Simulation summary

[PBEsol] Mg3Ti9O20 (Cm) (remark: the magnetic order is undecided): largest atomic moment = 0.25 μB, magnetisation = 0.03 T, size of the spin polarisation at Fermi level = 42 %, lead of parallel spins over the best other order = 1 meV per magnetic atom